Simulation summary

Compound	System	Method	Remark	Log10 of the uptake rate on Mo(110) over that on Si3N4 (150 °C)	Log10 of the uptake rate on Mo(110) over that on Si3N4 (250 °C)	Log10 of the uptake rate on Mo(110) over that on Si3N4 (350 °C)
clean Mo(110) vs. a-Si₃N₄ bearing 4.3 NH₂/nm² and 4.3 NH/nm²	initial uptake of Mo(CO)6 after the inhibitor 2,2,6,6-tetramethyl-3,5-heptanedione (enol) (100 Pa; a layer with a one-molecule gap in each cell wherever it stays), precursor at 10 Pa	transition-state theory on r²SCAN+rVV10 (no better than guessing on published processes)	this method missed its lab check on sticking probabilities; first steps on ideal surfaces, not a film's selectivity; one patch of a glass that a learned potential made; the slab has a lower form; this approach missed its lab check on selectivity; uptake on Mo(110) may be too high	11.8	10.3	9.3